DFT results

crystal & case & functional & remark & result \\
\hline
V_O near the a-Al$_2$O$_3$/a-InGa$_3$Zn$_2$O$_8$ interface & 2.3 Å into the amorphous InGa3Zn2O8 from interface 2, total charge +1, reaction: H in the O vacancy → the vacancy + H on a nearby anion & HISS + transition-state theory with a kT/h prefactor & one path at one site in one model; not checked against measurements & order of magnitude, log10(k/s⁻¹), of the forward rate with zero-point vibrational energy correction at 125 °C -6.1; order of magnitude, log10(k/s⁻¹), of the forward rate with zero-point vibrational energy correction at 400 °C 1.9 \\
a regular Zn-O bond near the interface of amorphous Al2O3 on amorphous InGaZn4O7 & 0.1 Å into the amorphous InGaZn4O7 from interface 2, total charge 0, reaction: Zn-O + H2O → Zn-OH + H-O & RPBE + transition-state theory with a kT/h prefactor & one path at one site in one model; the bonds that change differ from those named; an end point may not be fully relaxed; more than one step, with one saddle converged; not checked against measurements & order of magnitude, log10(k/s⁻¹), of the forward rate with zero-point vibrational energy correction at 125 °C -6.9; order of magnitude, log10(k/s⁻¹), of the forward rate with zero-point vibrational energy correction at 400 °C 1.4 \\
a Si dangling bond (backed by two Ge and one O) near the interface of HfO2/SiO2 on Si0.75Ge0.25(001) strained to Si & 0.4 Å into the Si0.75Ge0.25 from interface 4, the lower (001) face of Si0.75Ge0.25 against SiO2, total charge 0, reaction: among the atoms of Si-H + HCl, a step that breaks Si-H, O-H and Hf-Cl and forms Si-Cl and H-H & HISS + transition-state theory with a kT/h prefactor & one path at one site in one model; a more direct path may be much lower; not checked against measurements & order of magnitude, log10(k/s⁻¹), of the forward rate with zero-point vibrational energy correction at 125 °C -16.4; order of magnitude, log10(k/s⁻¹), of the forward rate with zero-point vibrational energy correction at 400 °C -4.2 \\
near-interface Ge dangling bond with two Si and one Ge back-bonds at SiO$_2$ on strain-relaxed Si$_{0.25}$Ge$_{0.75}$(001) & 1.4 Å into the Si0.25Ge0.75 from interface 1, total charge 0, reaction: Ge• + HF → Ge-F + H & LC-ωPBE + transition-state theory with a kT/h prefactor & one path at one site in one model; the released atom ends up bonded, not free; not checked against measurements & order of magnitude, log10(k/s⁻¹), of the forward rate with zero-point vibrational energy correction at 125 °C -8.0; order of magnitude, log10(k/s⁻¹), of the forward rate with zero-point vibrational energy correction at 400 °C 0.8 \\
O vacancy near the SiO$_2$/Si(001) interface (model 2) & 1.4 Å into the Si from interface 1, total charge 0, reaction: Si-Si + H2O → Si-OH + H-Si & RPBE + transition-state theory with a kT/h prefactor & one path at one site in one model; may include a change elsewhere in the stack; not checked against measurements & order of magnitude, log10(k/s⁻¹), of the forward rate with zero-point vibrational energy correction at 125 °C -1.4; order of magnitude, log10(k/s⁻¹), of the forward rate with zero-point vibrational energy correction at 400 °C 4.7; base-10 logarithm of the reverse rate constant (s⁻¹) including zero-point energy at 125 °C -1.9; base-10 logarithm of the reverse rate constant (s⁻¹) including zero-point energy at 400 °C 4.4 \\
Si dangling bond (three C back bonds) near the interface of SiO$_2$ with the polar faces of 4H-SiC & 0.8 Å into the 4H-SiC from interface 1, the Si face, (0001), of 4H-SiC against SiO2, total charge 0, reaction: Si-Cl + H2O → Si-OH + HCl & RPBE + transition-state theory with a kT/h prefactor & one path at one site in one model; an end point may not be fully relaxed; not checked against measurements & order of magnitude, log10(k/s⁻¹), of the forward rate with zero-point vibrational energy correction at 125 °C -6.9; order of magnitude, log10(k/s⁻¹), of the forward rate with zero-point vibrational energy correction at 400 °C 1.4 \\
normal Al-O bond near the interface of a-Al$_2$O$_3$ on a-InGaZnO$_4$ & 0.3 Å into the amorphous InGaZnO4 from interface 1, total charge 0, reaction: among the atoms of Al-O + HF, a step that breaks In-O, In-O, In-O, In-O, In-O, O-Al and O-H and forms In-F, In-O, In-O, In-O, In-O, O-Al and O-H & r2SCAN + transition-state theory with a kT/h prefactor & one path at one site in one model; a more direct path may be much lower; may include a change elsewhere in the stack; not checked against measurements & order of magnitude, log10(k/s⁻¹), of the forward rate with zero-point vibrational energy correction at 125 °C -8.9; order of magnitude, log10(k/s⁻¹), of the forward rate with zero-point vibrational energy correction at 400 °C 0.2; base-10 logarithm of the reverse rate constant (s⁻¹) including zero-point energy at 125 °C -6.5; base-10 logarithm of the reverse rate constant (s⁻¹) including zero-point energy at 400 °C 1.7 \\
V_O near the a-SiO$_2$/a-InGaZnO$_4$ interface & 1.6 Å into the amorphous SiO2 from interface 1, total charge +1, reaction: H in the O vacancy → the vacancy + H on a nearby anion & HISS + transition-state theory with a kT/h prefactor & one path at one site in one model; may include a change elsewhere in the stack; not checked against measurements & order of magnitude, log10(k/s⁻¹), of the forward rate with zero-point vibrational energy correction at 125 °C -14.9; order of magnitude, log10(k/s⁻¹), of the forward rate with zero-point vibrational energy correction at 400 °C -3.3; base-10 logarithm of the reverse rate constant (s⁻¹) including zero-point energy at 125 °C -15.8; base-10 logarithm of the reverse rate constant (s⁻¹) including zero-point energy at 400 °C -3.8 \\
normal Zn-O bond near the interface of a-HfO$_2$ on a-InGaZn$_4$O$_7$ & 1.9 Å into the amorphous InGaZn4O7 from interface 2, total charge 0, reaction: Zn-O + H2O → Zn-OH + H-O & HISS + transition-state theory with a kT/h prefactor & one path at one site in one model; not checked against measurements & order of magnitude, log10(k/s⁻¹), of the forward rate with zero-point vibrational energy correction at 125 °C 2.6; order of magnitude, log10(k/s⁻¹), of the forward rate with zero-point vibrational energy correction at 400 °C 7.1; base-10 logarithm of the reverse rate constant (s⁻¹) including zero-point energy at 125 °C 8.3; base-10 logarithm of the reverse rate constant (s⁻¹) including zero-point energy at 400 °C 10.4 \\
a regular In-O bond near the interface of amorphous HfO2 on amorphous In3GaZn2O8 & 2.3 Å into the amorphous In3GaZn2O8 from interface 1, total charge 0, reaction: In-O + H2 → In-H + H-O & HISS + transition-state theory with a kT/h prefactor & one path at one site in one model; the bonds that change differ from those named; not checked against measurements & order of magnitude, log10(k/s⁻¹), of the forward rate with zero-point vibrational energy correction at 125 °C -1.0; order of magnitude, log10(k/s⁻¹), of the forward rate with zero-point vibrational energy correction at 400 °C 4.9; base-10 logarithm of the reverse rate constant (s⁻¹) including zero-point energy at 125 °C 9.2; base-10 logarithm of the reverse rate constant (s⁻¹) including zero-point energy at 400 °C 11.0 \\
an In dangling bond (backed by two As and one O) near the interface of HfO2 on In-terminated InAs(001) & 0.3 Å into the InAs from interface 1, the upper cation-terminated (001) face of InAs against HfO2, total charge 0, reaction: In• + H2 → In-H + H & r2SCAN+rVV10 + transition-state theory with a kT/h prefactor & one path at one site in one model; the released atom ends up bonded, not free; an end point may not be fully relaxed; not checked against measurements & order of magnitude, log10(k/s⁻¹), of the forward rate with zero-point vibrational energy correction at 125 °C -1.7; order of magnitude, log10(k/s⁻¹), of the forward rate with zero-point vibrational energy correction at 400 °C 4.5 \\
an O vacancy near the interface of Al2O3 on Si(001) & 0.2 Å into the amorphous Al2O3 from interface 1, the upper (001) face of Si against Al2O3, total charge 0, reaction: among the atoms of the O vacancy + H2, a step that breaks Si-Si, Al-O, O-Al, O-Al and H-H and forms Si-H, Si-H, Si-H and Al-H & r2SCAN+rVV10 + transition-state theory with a kT/h prefactor & one path at one site in one model; a more direct path may be much lower; not checked against measurements & order of magnitude, log10(k/s⁻¹), of the forward rate with zero-point vibrational energy correction at 125 °C -8.6; order of magnitude, log10(k/s⁻¹), of the forward rate with zero-point vibrational energy correction at 400 °C 0.4; base-10 logarithm of the reverse rate constant (s⁻¹) including zero-point energy at 125 °C -1.0; base-10 logarithm of the reverse rate constant (s⁻¹) including zero-point energy at 400 °C 4.9 \\